Simulation summary

Zr4TaN4 in No. 87 | DFT-PBEsol | bulk modulus 247 GPa
RuSnPb in No. 46 | HISS | bulk modulus 127 GPa
SbP5 in No. 11 | DFT-PBEsol | bulk modulus 50 GPa
Sr3Rh4Zn2 in No. 12 | DFT-PBEsol | bulk modulus 78 GPa
SrAsP2 in No. 2 | DFT-HSE06 | bulk modulus 47 GPa
InGa2As2Sb in No. 1 | PET-OMAD-S (machine-learned potential) | bulk modulus 54 GPa
Ca3Ni2Ga3 in No. 12 | MACE-MPA-0 (machine-learned potential) | bulk modulus 42 GPa
NbW4Mo in No. 12 | PET-OMAD-S (machine-learned potential) | bulk modulus 265 GPa
FeMnPtPd2Ni3 in No. 6 | DFT-PBEsol | bulk modulus 205 GPa
LaIrZn in No. 74 | DFT-r2SCAN | bulk modulus 117 GPa
SnPbSi4Ge6 in C2 | DFT-PBEsol | bulk modulus 68 GPa
W4Mo3C7 in No. 187 | DFT-PBEsol | bulk modulus 393 GPa
Rb2KCu3P2 in No. 166 | DFT-r2SCAN | bulk modulus 27 GPa
CoNiCu2 in No. 156 | SevenNet-l3i5 (machine-learned potential) | bulk modulus 179 GPa
CdZn2STe2 in No. 156 | Stillinger-Weber (force field) | bulk modulus 59 GPa
Ta4Nb5Rh in P4/mmm | DFT-PBEsol | bulk modulus 203 GPa
SnTe5 in P2/m | PET-MAD-S 1.6 (machine-learned potential) | bulk modulus 32 GPa
Ca7PbO4Po4 in I-42m | PET-MAD-S 1.6 (machine-learned potential) | bulk modulus 55 GPa
Ag7Cu2 in C2/m | DFT-PBEsol | bulk modulus 126 GPa
YZr3Al8 in No. 156 | MACE-MPA-0 (machine-learned potential) | bulk modulus 116 GPa
Li5Y3 in No. 38 | DFT-PBEsol | bulk modulus 25 GPa
Fe9Mo3Co2 in No. 38 | EAM (force field) | bulk modulus 199 GPa
cubic SrTiO3 | DFT-HSE06 | bulk modulus 193 GPa; vs experiment: bulk modulus 176 GPa (298 K, isothermal)
In2Te4S in No. 12 | PET-MAD-S 1.6+D3(BJ) (machine-learned potential) | bulk modulus 22 GPa